DFT results

LaPdGe2Si (space group I4mm, tetragonal), (100) facet, t_film = 11.1 Å / HSE06 (remark: doubtful: it includes the strain energy of another functional's geometry) / γ_surf: 0.9 J/m^2
Zr4AgZn (space group P4/mmm, tetragonal), (110) facet, t_film = 4.6 Å / HSE06 (remark: doubtful: it includes the strain energy of another functional's geometry) / γ_surf: 1.7 J/m^2
SrLaO4 (space group Cm), (010) surface, 8.1 Å film / r²SCAN / γ_surf: 0.8 J/m^2
ZrCuGa (space group F-43m, cubic), (110) facet, t_film = 6.3 Å / r2SCAN+rVV10 / γ_surf: 2.3 J/m^2
Hf2ZrN (space group Cmmm), (100) surface, 9.6 Å film / SevenNet-l3i5 (machine-learned potential) / γ_surf: 0.8 J/m^2
FeCo4Al5 (space group P4/mmm, tetragonal), (110) facet, t_film = 4.0 Å / EAM (force field) / γ_surf: 1.2 J/m^2
CuAlSSe (space group Cc, monoclinic), (010) facet, t_film = 3.8 Å / LDA (remark: doubtful: it includes the strain energy of another functional's geometry) / γ_surf: 0.5 J/m^2
NbWMo3 (space group I4mm, tetragonal), (100) facet, t_film = 6.3 Å / r2SCAN+SOC (remark: doubtful: it includes the strain energy of another functional's geometry) / γ_surf: 3.6 J/m^2
MnCu4S5 (space group I-4, tetragonal), (100) facet, t_film = 12.1 Å / vdW-DF2 (remark: doubtful: it includes the strain energy of another functional's geometry) / γ_surf: 0.8 J/m^2
CrPd4 (space group I4/m), (110) surface, 8.6 Å film / HSE06 (remark: not the ground state; doubtful: it includes the strain energy of another functional's geometry) / γ_surf: 1.5 J/m^2
SrIn2P2 (space group R-3m, rhombohedral), (11-20) facet, t_film = 6.1 Å / r2SCAN+D3(BJ)-ATM / γ_surf: 1.0 J/m^2
LuMn2Ge2 (space group I4/mmm, tetragonal), (100) facet, t_film = 5.8 Å / r²SCAN (remark: doubtful) / γ_surf: 1.6 J/m^2
Pb2SSe (space group I41/amd, tetragonal), (001) facet, t_film = 9.0 Å / HSEsol (remark: doubtful: it includes the strain energy of another functional's geometry) / γ_surf: 0.3 J/m^2
V2CoPd (space group P4/mmm, tetragonal), (110) facet, t_film = 5.5 Å / r²SCAN / γ_surf: 2.5 J/m^2
CoNi4Cu5 (space group C2/m), (100) surface, 12.4 Å film / WC (remark: doubtful: it includes the strain energy of another functional's geometry) / γ_surf: 2.6 J/m^2
Hf2O (space group Pnnm, orthorhombic), (010) facet, t_film = 8.5 Å / r2SCAN+D3(BJ) / γ_surf: 3.1 J/m^2
Mg2Co3Ga (space group P63/mmc), (10-10) surface, 4.2 Å film / r²SCAN (remark: doubtful: it includes the strain energy of another functional's geometry) / γ_surf: 1.7 J/m^2
Mn2B (space group I4/mcm, tetragonal), (100) facet, t_film = 5.0 Å / PBEsol / γ_surf: 4.1 J/m^2
Mg2La3Au3Sn (space group Amm2, orthorhombic), (010) facet, t_film = 19.6 Å / r²SCAN / γ_surf: 1.1 J/m^2
BeHgS2 (space group Pna21, orthorhombic), (100) facet, t_film = 16.0 Å / HSE06 / γ_surf: 0.3 J/m^2
Hf6VZn5 (space group Cmmm, orthorhombic), (010) facet, t_film = 6.9 Å / r²SCAN (remark: doubtful) / γ_surf: 1.8 J/m^2
Ca3Mg2Ga (space group Cmmm, orthorhombic), (100) facet, t_film = 8.0 Å / r2SCAN+SOC (remark: doubtful: it includes the strain energy of another functional's geometry) / γ_surf: 0.7 J/m^2
HfZrSn (space group Pnma, orthorhombic), (001) facet, t_film = 13.6 Å / r²SCAN / γ_surf: 1.8 J/m^2
TiPtNiZn (space group I-4m2, tetragonal), (100) facet, t_film = 7.6 Å / LDA (remark: doubtful: it includes the strain energy of another functional's geometry) / γ_surf: 2.4 J/m^2